Calculated properties

Task: estimate the r2SCAN, of the electrons alone, at long wavelengths result for Ba2ZnAs2 in Ibam.
Answer: birefringence δ 0.335 and n 3.010